We ran r²SCAN on rhombohedral TbOF and found that its formation energy from the elements is -4.2 eV per atom.

We ran HSE06 on LuRuO4 in P21/c and found that its calculated lowest direct bandgap is 1.58 eV.

We ran HSE06 on the lithium barium phosphide LiBaP₇ in Ama2 and found that its calculated electronic band gap is 2.2 eV.

When MgTeO3 in P63mc is calculated with r²SCAN+rVV10, the crystal density is 4.61 g/cm3, the E_hull (compound itself excluded from the hull) is 37 meV per atom and the cohesive energy (E_coh) is 4.50 eV per atom.

We ran optB86b-vdW on Pt2SeI2 in I-4m2 and found that its formation energy from the elements is -0.1 eV per atom.

When MgSO4 in Cmcm is calculated with HSE06, the formation energy from the elements is -2.0 eV per atom. Experiment gives it a formation enthalpy of -1284.9 kJ/mol (298 K).

We ran PBE on the thallium tantalum chloride TlTaCl₆ in C2/c and found that its formation energy from the elements is -1.4 eV per atom.

We ran r²SCAN on the barium lanthanum manganese oxide BaLaMn₂O₆ in R3̄ and found that its formation energy from the elements is -2.8 eV per atom.

When the lanthanum cobalt germanide La₂Co₃Ge₅ in Ibam (no spin) is calculated with PBE, the compression modulus is 107 GPa.

When tellurium in Cmmm is calculated with PBE, the formation energy from the elements is 0.0 eV per atom. Measurements on Te (amorphous) find a formation enthalpy of 2.7 kcal/mol (298 K, relative to crystalline Te).

We ran r²SCAN on Na₂S₃O₁₀ in C2 and found that its crystal density is 1.96 g/cm3, its E_hull (compound itself excluded from the hull) is 18 meV per atom and its cohesive energy (E_coh) is 4.19 eV per atom.

When the Fe-Ni-Rh-Sn compound FeNiRh₃Sn in I4/mmm is calculated with r²SCAN, the crystal density is 10.62 g/cm3, the E_hull (compound itself excluded from the hull) is 16 meV per atom, the cohesive energy (E_coh) is 5.07 eV per atom and the DOS(EF) is 0.93 per eV per atom.